Simulation summary

- tetragonal (P42/nmc) HfO2 with Y on 6.25% of the cation sites, Ti on 3.12% of the cation sites and compensating vacancies on 1.56% of the O sites, stress-free, one quasi-random Hf29Y2TiO63 cell: r2SCAN (remark: the same calculation in r2SCAN+rVV10 missed its lab check) relative energy with respect to the ferroelectric Pca2_1 phase 28.7 meV per formula unit
- Pca2_1 Hf0.5Zr0.5O2 (111) slab in vacuum (5 cation layers), polar axis c, Hf and Zr in alternate planes, with 2 H2O taken up on each face per 45 Å² cell: one-shot HSE06 on r2SCAN+rVV10 orbitals and geometries (remark: not checked against measurements; sensitive to the arrangement of H; the k-mesh can miss a band edge) ionization energy (IE) of the surface toward which the polarization points 6.50 eV, ionisation energy at the polarisation's negative face 7.93 eV, P+ surface electron affinity 1.86 eV, E_vac − E_CBM at the negative polar face 3.29 eV, calculated band gap (counting any surface states) 4.64 eV
- amorphous InGaZnO4 of low density (5.53 g/cm³), O atom (bonded to 1 In, 1 Ga and 2 Zn at 1.86 to 2.18 Å), defect-free, quenched sample 6: LAK on r2SCAN geometries (remark: such values missed their lab check; a learned potential made the glass) ¹⁷O quadrupolar coupling constant C_Q -2.44 MHz
- isolated neutral Ca–Te diatomic system, lowest electronic state found, classical scattering by the repulsive part of the potential, by centre-of-mass energy: scalar-relativistic Hartree-Fock (remark: not checked against measurements) transport cross-section σtr at E = 100 eV 5.09 Å², transport cross-section σtr at E = 300 eV 2.96 Å², transport cross-section σtr at E = 1000 eV 1.47 Å², transport cross-section σtr at E = 3000 eV 0.725 Å²
- electron-attachment-induced OH loss from gas-phase HfO(OH) giving HfO⁻: r2SCAN-D4//ωB97X-D3(BJ) (remark: not checked against measurements) 0 K thermochemical threshold energy 4.16 eV
- Au(111) with 5.2×10¹⁴ cm⁻² Cl adsorbed on the terrace, etch step *AuCl + *Cl → AuCl2(g) (the Au is an adatom, and takes Cl from the terrace), 1.16 nm² cell: rev-vdW-DF2//r2SCAN+rVV10 (remark: not checked against measurements) reaction energy to the adsorbed products, before desorption -0.76 eV
- amorphous-phase Al2O3, θ(F) = 7.2 nm⁻², reaction Al* + 3 F* + 2 CH3OH(g) → Al vacancy + AlF(OCH3)2(g) + 2 HF(g) at a top Al atom (originally bonded to 2 O and 2 F), 1.11 nm² cell: r2SCAN+rVV10 (remark: this method missed its lab check on which materials etch; one patch of a glass that a learned potential made; the surface is metastable, as it has a lower form) net reaction energy per atom removed 4.33 eV
- gaseous Al(CH2CHCH2)I2, 10 Pa in 100 Pa of N2: unimolecular rate theory on ωB97M-V//PBE0-D3(BJ) (remark: this method missed its lab check on main-group rates) lg(k/s⁻¹) at 100 °C, total for one-step unimolecular decomposition -13.4, lg(k/s⁻¹) at 200 °C, total for one-step unimolecular decomposition -7.8, lg(k/s⁻¹) at 300 °C, total for one-step unimolecular decomposition -4.1, lg(k/s⁻¹) at 400 °C, total for one-step unimolecular decomposition -1.5, T(k_tot = 0.01 s⁻¹) for one-step unimolecular decomposition 380 °C
- B2 Ni2 Y1 (space group C2/c, monoclinic), r2SCAN structure, axes b < c < a: LAK + Boltzmann transport with a constant relaxation time (remark: the same calculation in r2SCAN missed its lab check on Hall coefficients for a constant mean free path; so anisotropic that a polycrystal's value can lie far from the mean) ordinary ⟨RH⟩ (295 K, B → 0, orientation average) 1.19 ×10⁻¹⁰ m³/C
- CH3N(CH)NH2 on the (110) surface of tungsten: optB88-vdW//rev-vdW-DF2 (remark: the same calculation in rev-vdW-DF2 missed its lab check) formation energy relative to CH4(g), NH3(g) and H2(g) 1.46 eV
- perovskite-structured CdZrO3, stress-free, space group R3c, pseudocubic axes a ≤ b ≤ c, single domain at 0 K and fixed strain: PBEsol (remark: not checked against measurements) effective k value along c over ±1 MV/cm 28.6, induced polarization P_ind at E = 1 MV/cm (along c, stiffer polarity) 2.40 μC/cm², stored energy density at 1 MV/cm along c (stiffer field polarity) 1.20 J/cm³, field-induced polarization at 1 MV/cm along c (softer field polarity) 2.50 μC/cm², Wst at 1 MV/cm (field along the softer of ±c) 1.26 J/cm³
- free-standing (110) slab of nonpolar orthorhombic (Pbcn) HfO2 with 4 cation layers, indexed on a 4.9 × 5.7 × 5.2 Å cell, with 3 H2O taken up on each face per 39 Å² cell: r2SCAN+rVV10 (remark: not checked against measurements) average Bader charge of surface H2O not bonded to any cation 0.00 e
- AlClI2_ad → AlI2_ad + Cl_ad on Al-terminated γ-TiAl (110): r2SCAN+rVV10//rev-vdW-DF2 (remark: the same calculation in rev-vdW-DF2 missed its lab check; the slab's lower magnetic state isn't used) activation energy (Ea) relative to the adsorbed reactant state 0.20 eV, ETS − E(gas-phase reactant) -2.15 eV
- BH3(ads) → BH2(ads) + H(ads) on Mo(110) at an O precoverage of 8.0 nm⁻², 1.12 nm² cell: rev-vdW-DF2 (remark: this method missed its lab check on clean surfaces' barriers; the layer rearranges into a higher form than its reference, and a lower one may exist) activation energy (Ea) relative to the adsorbed reactant state 0.25 eV
- Al monovacancy diffusion within the plane of the Σ3(112)[1-10] STGB in IrAl (CsCl prototype): RPBE (remark: not checked against measurements) segregation energy referenced to the identical defect in bulk IrAl (negative values favor segregation) 0.37 eV
- Hf1 O4 Si1 (space group I41/amd, tetragonal), substitutional boron on the silicon site adjacent to hydrogen in an interstitial position, in its lowest form at each charge: r2SCAN (remark: the pair may not be bound; not checked against measurements) relaxation volume (charge state -2, electron reservoir at the VBM) 3.2 Å³, relaxation volume (charge state -2, electron reservoir at the CBM) -4.7 Å³, biaxial strain coefficient of the formation energy ((001) plane, tensile strain positive) in charge state -2, Fermi energy at the valence-band maximum -7 meV/%, lowest slope of formation energy vs. tensile strain among defect orientations, uniaxial stress along [100], charge -2, Fermi level at the valence band maximum -32 meV/%, formation energy change per unit tensile strain under [100] uniaxial stress, highest value over orientations, q = -2, EF at the valence band maximum 26 meV/%
- the gas-phase protolysis Ru(C2H5)Cp(CO)2 + HI → Ru(C2H5)I(CO)2 + CpH: ωB97X-D3(BJ) d(Ru-C) for the reacting bond of reactant 1 2.25 angstrom, Mayer bond order of the reacting Ru-C bond in the first reactant 1.82, Ru Hirshfeld charge (first reactant) 0.33 e, bond distance d(H–I) (reactant 2, reacting bond) 1.61 angstrom, Mayer bond order of the reacting H-I bond in the second reactant 0.99
- ionizing electron collision with gas-phase CF2=CH that yields the C2HF cation, a neutral F atom and 2 free electrons, parent molecule: 2,2-difluorovinyl radical: r2SCAN-D4//ωB97X-D3(BJ) (remark: not checked against measurements) 0 K thermochemical threshold energy 13.92 eV
- reaction chd* → cyclo[CH2CHCHCHCHCH]* + H* on Ir(111) precovered with 11.6 F per nm², 1.03 nm² cell, chd: 1,3-cyclohexadiene: harmonic transition-state theory on rev-vdW-DF2 (remark: this method missed its lab check on clean surfaces' barriers; may be too fast, as any rise to the separated fragments isn't counted) log10 k_fwd (s⁻¹) at 200 °C 9.6, log10 k_fwd (s⁻¹) at 300 °C 10.2, log10 k_fwd (s⁻¹) at 400 °C 10.7
- Zr5Sn3 (space group P63/mcm): r2SCAN lattice parameter a 8.520 angstrom, unit cell dimension c 5.799 angstrom [lab value: a = 8.461 Å (Mn5Si3 type)]
- bare anatase TiO2 (001) slab, etch step CH3F(g) → CH3 (on 1 O) + F (on 1 Ti) (CH3F breaking its C-F bond), 1.28 nm² cell: r2SCAN+rVV10 (remark: the saddle covers only a later part of the step) F-C separation at the saddle point (bond broken in the reaction) 1.99 angstrom, lower bound on the magnitude of the transition-state imaginary frequency 572 cm^-1
- reaction in which HF, acting with H3PO4, splits the Si–O bond of Si(CH3)3–OSiH3 (a cluster model of a low-dielectric-constant organosilicate) in water, 3 further explicit waters, etchant at 1 mol/L, its parts already together, direct path with no adduct: LC-ωPBE-D3(BJ)/SMD//B3LYP-D4 (remark: this method missed its lab check) G(reactant complex) − G(separated reactants) at 25 °C 21.8 kJ mol⁻¹, Gibbs energy of activation Δ‡G with respect to the separate reactants (Si-F forms as Si-O breaks, transfer of 4 H, T = 25 °C) 99.5 kJ mol⁻¹, ΔGPC relative to isolated reactants (T = 25 °C) 24.6 kJ mol⁻¹
- SiH3CH3 adsorbed on the Si-terminated TiSi(210) surface (b < c < a): rev-vdW-DF2 ΔZPVE on adsorption 0.02 eV, net charge of the adsorbed species by Bader analysis -0.47 e, work function shift on adsorption at 1 adsorbate per 0.97 nm² -0.06 eV, upper end of the adsorbate's harmonic vibrational spectrum 3014 cm^-1
- monoclinic (P21/c) ZrO2 with Gd on 6.25% of cation sites and F on 3.12% of anion sites, stress-free, one quasi-random Zr30Gd2O62F2 cell: LDA (remark: not checked against measurements) relative energy with respect to the ferroelectric Pca2_1 phase -29.0 meV per formula unit